According to RPBE//r²SCAN+rVV10, the reaction Si-H* + MoO2Cl2 → Si-MoO2Cl* + HCl (ligand exchange on a hydrogen-ended surface) on H-capped Si(111) surface, one H per top-layer Si atom (1.15 nm² simulation cell) (remark: not checked against measurements) has an adsorption energy before reaction (negative if bound) of 0.23 eV, a ΔE_rxn from the separated reactants to the separated products of 1.06 eV, a reaction energy ΔE, separated reactants → adsorbed products (before desorption) of 1.10 eV and an E_des of the gaseous product of -0.03 eV.